Simulation summary

formula; symmetry; system; functional; result
Al2AgRu3Ti2; P4/mmm; -; DFT (PBEsol); "elastic stiffness c33 258.8 GPa; elastic stiffness c44 95.01 GPa; isotropic Poisson ratio (VRH) 0.286; longitudinal wave velocity of the polycrystalline aggregate 6.226 km/s; aggregate shear-wave velocity VS 3.407 km/s; Debye temperature ΘD from the average sound velocity 466.5 K"
CaSrSb; I4/mmm; at 8 GPa; BEEF-vdW; lowest optical phonon frequency at Γ (imaginary shown as negative) 66.61 cm^-1